crystal & case & functional & remark & result \\
\hline
gaseous FeCpEt(CO)2⁻ & doublet, anion of: dicarbonyl(cyclopentadienyl)(ethyl)iron & ωB97X-D3(BJ) & - & Hirshfeld charge on the Fe atom 0.02 e; Hirshfeld charge on the cyclopentadienyl ligand -0.36 e; Hirshfeld charge on the ethyl ligand -0.27 e; least positive Hirshfeld charge on one carbonyl ligand -0.20 e; most positive Hirshfeld charge on one carbonyl ligand -0.18 e; Hirshfeld spin population on the Fe atom 0.84 \\
bare monoclinic ZrO2(-111) & surface Zr atom (bonded to 5 O, and to F of the adsorbate; 0.7 Å below the adsorbate-free surface's top heavy atom) beside the adsorbed product of the step WF5* → WF4* + F* (earlier: WF6 dissociates at its bond to F), coverage 0.75 per nm² & r2SCAN ΔSCF on r2SCAN+rVV10 geometries & its lab check passed, but had no case like this; the product may have lower forms; less sure for a transition metal in a compound & core-level Zr 3d5/2 binding-energy shift (relative to the substrate's own line) 0.00 eV; initial-state part of the Zr 3d5/2 shift (relative to the substrate's own line) -0.23 eV; final-state (screening) part of the Zr 3d5/2 shift (relative to the substrate's own line) 0.23 eV \\
indium(III) phosphide & antisite indium on the phosphorus sublattice, q = +4 & r2SCAN meta-GGA & such values missed their lab check, which had only other elements; one k-point can split like atoms by about 0.3 eV & initial-state In 3d binding-energy shift from the perfect crystal (one atom 0.9 Å from the defect's centre) 2.05 eV; initial-state In 3d binding-energy shift from the perfect crystal (mean over 3 atoms 2.9 Å from the defect's centre) 1.47 eV; initial-state P 2p binding-energy shift from the perfect crystal (mean over 3 atoms 3.5 Å from the defect's centre) 1.29 eV; initial-state In 3d binding-energy shift from the perfect crystal (one atom 4.0 Å from the defect's centre) 1.43 eV; initial-state In 3d binding-energy shift from the perfect crystal (mean over 3 atoms 4.3 Å from the defect's centre) 1.02 eV; initial-state P 2p binding-energy shift from the perfect crystal (mean over 2 atoms 4.4 Å from the defect's centre) 1.04 eV \\
silicon & bismuth substitutional neighboring a selenium substitutional, charge +1, atom: Se with 3 Si at 2.41 Å and 1 Bi at 3.21 Å, part of the defect & r2SCAN ΔSCF & such values missed their lab check, which had only other elements; one k-point can split like atoms by about 0.3 eV & initial-state part of the Se 3d shift (relative to Se on Si's site at charge 0) -0.03 eV \\